DFT results

We ran HSE06 on r2SCAN geometries on an O atom (bonded to 2 In and 1 Ga; 3.60 Å from the defect) at an O vacancy with one H 2.1 Å away (charge -1; as H on metal; the missing O was bonded to 2 In and 1 Ga; the metals nearest to the vacant site are Ga at 1.5 Å, In at 1.7 Å, In at 2.3 Å, Ga at 3.8 Å and In at 3.9 Å) in amorphous mixed oxide of indium, gallium and zinc in the atomic proportions 2:1:1 (remark: such values missed their lab check; a learned potential made the glass; metals trap two of the electrons, and in HSE06 such forms are almost never as stable as charge +1) and found that its quadrupole coupling C_Q of ¹⁷O is 3.94 MHz. We ran DFT-r2SCAN on an O atom (bonded to 3 Zn; 3.90 Å from the defect) at interstitial H (charge +1; as a hydroxyl; nearest metals Zn at 2.4 Å, Zn at 2.4 Å, Zn at 2.6 Å, Ga at 2.8 Å and Zn at 2.8 Å) in amorphous mixed oxide of indium, gallium and zinc in the atomic proportions 1:3:6 (remark: such values missed their lab check; a learned potential made the glass; includes a lasting rearrangement of the glass) and found that its quadrupole coupling C_Q of ¹⁷O is 3.65 MHz and its field-gradient asymmetry η is 0.07. When an O atom (bonded to 2 In and 2 Zn; 3.39 Å from the defect) at an O vacancy (charge 0; the missing O was bonded to 2 In and 1 Zn; nearest metals In at 1.6 Å, Zn at 1.6 Å, In at 2.1 Å, Zn at 2.9 Å and Zn at 3.2 Å) in a-InZnO (In:Zn = 1:2) is calculated with HSE06 on r2SCAN geometries (remark: such values missed their lab check; a learned potential made the glass), the quadrupole coupling C_Q of ¹⁷O is -1.07 MHz. When an O atom (bonded to 1 Ga and 3 Zn at 1.87 to 2.06 Å) (the higher in coupling of 2 such) in amorphous Ga-Zn oxide (Ga:Zn = 1:2) (defect-free, quenched sample 6) is calculated with LAK on r2SCAN geometries (remark: such values missed their lab check; a learned potential made the glass), the quadrupole coupling C_Q of ¹⁷O is 3.02 MHz. We ran LAK on r2SCAN geometries on an O atom (bonded to 3 Ga at 1.82 to 1.92 Å) in amorphous In-Ga-Zn oxide (In:Ga:Zn = 1:4:1) (defect-free, quenched sample 4) (remark: such values missed their lab check; a learned potential made the glass) and found that its quadrupole coupling C_Q of ¹⁷O is 4.96 MHz. We ran r2SCAN with semicore states on an O atom (bonded to 2 In and 2 Ga at 2.03 to 2.25 Å) in a-InGaO (In:Ga = 2:1) (no defects, quench #4) (remark: such values missed their lab check; a learned potential made the glass; the sign means little, as η is near 1) and found that its quadrupole coupling C_Q of ¹⁷O is 1.09 MHz. We ran LAK on r2SCAN geometries on an O atom (bonded to 4 In; 2.87 Å from the defect) at interstitial H (charge +1; as a hydroxyl; nearest metals In at 2.5 Å, In at 2.6 Å, In at 2.7 Å, In at 2.8 Å and In at 2.9 Å) in a-In₂O₃ (remark: such values missed their lab check; a learned potential made the glass) and found that its quadrupole coupling C_Q of ¹⁷O is -2.87 MHz. When an O atom (bonded to 4 In; 3.04 Å from the defect) at an O vacancy holding two H (charge 0; as two H on metals; the missing O was bonded to 2 In and 1 Zn; nearest metals Zn at 1.9 Å, In at 2.2 Å, In at 2.4 Å, Zn at 3.2 Å and In at 3.4 Å) in amorphous In-Zn oxide (In:Zn = 5:1) is calculated with LAK on r2SCAN geometries (remark: such values missed their lab check; a learned potential made the glass; the structure isn't a minimum in HSE06), the quadrupole coupling C_Q of ¹⁷O is 2.04 MHz. We ran DFT-r2SCAN on an O atom (bonded to 1 Ga and 3 Zn; 3.21 Å from the defect) at an O vacancy (charge +2; the missing O was bonded to 1 In, 1 Ga and 2 Zn; nearest metals Ga at 1.9 Å, Zn at 2.3 Å, Zn at 2.3 Å, In at 2.8 Å and Zn at 3.4 Å) in amorphous mixed oxide of indium, gallium and zinc in the atomic proportions 1:3:2 (remark: such values missed their lab check; a learned potential made the glass) and found that its quadrupole coupling C_Q of ¹⁷O is 3.31 MHz and its field-gradient asymmetry η is 0.53. We ran HSE06 on r2SCAN geometries on an O atom (bonded to 1 In and 3 Zn; 3.12 Å from the defect) at an O vacancy with one H 2.1 Å away (charge -1; as H on metal; the missing O was bonded to 2 In and 2 Zn; the metals nearest to the vacant site are Zn at 1.7 Å, In at 2.0 Å, Zn at 2.3 Å, In at 2.6 Å and Zn at 2.6 Å) in a-InZnO (In:Zn = 1:3) (remark: such values missed their lab check; a learned potential made the glass; it may ionize in a larger cell; metals trap two of the electrons, and in HSE06 such forms are almost never as stable as charge +1; the sign means little, as η is near 1) and found that its quadrupole coupling C_Q of ¹⁷O is -2.57 MHz. When an O atom (bonded to 2 In and 1 Ga; 2.53 Å from the defect) at interstitial H (charge -1; as H on metal; nearest metals In at 1.7 Å, Ga at 2.7 Å, In at 2.8 Å, Ga at 2.8 Å and Ga at 3.4 Å) in a-InGaO (In:Ga = 1:1) is calculated with HSE06 on r2SCAN geometries (remark: such values missed their lab check; a learned potential made the glass; usually not the lowest form at this charge), the quadrupole coupling C_Q of ¹⁷O is 5.47 MHz. When an O atom (bonded to 3 In at 2.02 to 2.11 Å) in amorphous mixed oxide of indium, gallium and zinc in the atomic proportions 3:1:1 (no defects, quench #7) is calculated with r2SCAN with semicore states (remark: such values missed their lab check; a learned potential made the glass), the quadrupole coupling C_Q of ¹⁷O is 5.01 MHz.